Computed values

[ωB97M-V/SMD//B3LYP-D4] water-solvated Si(NH2)3-OSiH3, before any attack on the bond shown by the dash: Si(central)–O(leaving) Wiberg index = 0.67, IAO atomic charge at the Si centre = 1.79 e, q_IAO(leaving O) = -1.03 e, highest occupied molecular orbital (HOMO) energy = -9.337 eV, LUMO energy level (E_LUMO, potentially a diffuse state) = 0.830 eV